DFT results

## InHfCu$_2$ (space group Fm$\bar{3}$m, #225)
PBEsol results
remark: not checked against measurements
squared Drude plasma energy: 30.1 eV²

## Heusler AlZrCu$_2$ (space group Fm$\bar{3}$m, #225)
r2SCAN results
remark: not checked against measurements
squared Drude plasma energy: 30.0 eV²

## half-Heusler NiMgSb
r2SCAN with spin–orbit coupling results
remark: not checked against measurements
squared Drude plasma energy: 33.2 eV²

## CdCu$_2$ Laves phase (space group P6$_3$/mmc, #194)
r2SCAN results
remark: not checked against measurements
squared Drude plasma energy (along a): 52.7 eV²
squared Drude plasma energy (along c): 41.7 eV²